Simulation summary

SnSi4C5 in R3m, neutral C-on-Si antisite (site 2 of 4), 30-atom cell, from the pure elements by LDA (remark: doubtful: it includes the strain energy of another functional's geometry) => defect formation energy 4.50 eV
Sr2Zr2Ir4Ga in C2/m, zirconium-site hafnium (HfZr), 16.7% Hf-doped by PBE => density of states within about 0.4 eV of the Fermi level 0.592 states/eV per atom